First-principles data

## surface reaction Al(CH3)2(ads) + RuCl4(ads) → Al(CH3)2Cl(ads) + RuCl3(ads) on Ru(0001)
harmonic transition-state theory on RPBE//rev-vdW-DF2 results
remark: only an estimate, as no saddle converged
log10 of the forward rate constant in s⁻¹ (200 °C, per site at unit coverages): 5.6
log10 of the forward rate constant in s⁻¹ (300 °C, per site at unit coverages): 6.8
log10 of the forward rate constant in s⁻¹ (400 °C, per site at unit coverages): 7.7
log10 of the backward rate constant in s⁻¹ (300 °C, per site at unit coverages): 10.4

## H atom transfer from adsorbed CH$_3$CH$_2$CH$_2$CH to the Si-terminated (112) surface of tetragonal WSi$_2$, leaving CH$_3$CH$_2$CH$_2$C*
harmonic transition-state theory on rev-vdW-DF2 results
remark: this method missed its lab check on barriers
log10 of the forward rate constant in s⁻¹ (200 °C): 6.8
log10 of the forward rate constant in s⁻¹ (300 °C): 8.0
log10 of the forward rate constant in s⁻¹ (400 °C): 8.8
log10 of the backward rate constant in s⁻¹ (300 °C, per site at unit coverages): 4.0